{"formula": "Al4Au3PtSr2", "sg": "P-4m2", "xc": "r2SCAN", "ρλ along the worst axis [×10⁻¹⁶ Ω m²]": 29.1}
{"formula": "AuZnZr4", "sg": "P4/mmm", "xc": "r2SCAN", "ρλ along the worst axis [×10⁻¹⁶ Ω m²]": 21.1}
{"formula": "Nb5S2Se2", "sg": "C2/m", "xc": "r2SCAN", "ρλ along the worst axis [×10⁻¹⁶ Ω m²]": 27.0}
{"formula": "AuCa", "sg": "Pnma", "xc": "r2SCAN", "ρλ along the worst axis [×10⁻¹⁶ Ω m²]": 26.4}
{"formula": "NiIr2Zn", "sg": "Cm", "xc": "r2SCAN", "ρλ along the worst axis [×10⁻¹⁶ Ω m²]": 17.0}
{"formula": "Sc2PtAs", "sg": "Amm2", "xc": "r2SCAN", "ρλ along the worst axis [×10⁻¹⁶ Ω m²]": 34.3}
{"formula": "CGaHfTi2", "sg": "P4/mmm", "xc": "r2SCAN", "ρλ along the worst axis [×10⁻¹⁶ Ω m²]": 19.0, "current spin polarisation P [%]": -42}
{"formula": "Ca2Ir2Mn", "sg": "C2/c", "xc": "r2SCAN", "ρλ along the worst axis [×10⁻¹⁶ Ω m²]": 121, "current spin polarisation P [%]": 13}
{"formula": "Ba2Rh4Sb3Sn", "sg": "P-4m2", "xc": "r2SCAN", "ρλ along the worst axis [×10⁻¹⁶ Ω m²]": 39.2}
{"formula": "TmNiAl4", "sg": "Cmcm", "xc": "r2SCAN", "ρλ along the worst axis [×10⁻¹⁶ Ω m²]": 35.5}
{"formula": "Ni2P2Sr", "sg": "I4/mmm", "xc": "r2SCAN", "ρλ along the worst axis [×10⁻¹⁶ Ω m²]": 26.5}
{"formula": "Ba2CuO2Se", "sg": "P4/mmm", "xc": "r2SCAN", "ρλ along the worst axis [×10⁻¹⁶ Ω m²]": 447}
{"formula": "YPdPtSi2", "sg": "P4/nmm", "xc": "r2SCAN", "ρλ along the worst axis [×10⁻¹⁶ Ω m²]": 21.2}
{"formula": "AlCo2Nd2", "sg": "Immm", "xc": "r2SCAN", "ρλ along the worst axis [×10⁻¹⁶ Ω m²]": 29.3, "current spin polarisation P [%]": 35}
{"formula": "VAgSb", "sg": "P4/nmm", "xc": "r2SCAN", "ρλ along the worst axis [×10⁻¹⁶ Ω m²]": 230}
{"formula": "AgAu4Ti", "sg": "Pmmm", "xc": "r2SCAN", "ρλ along the worst axis [×10⁻¹⁶ Ω m²]": 15.1, "current spin polarisation P [%]": -19}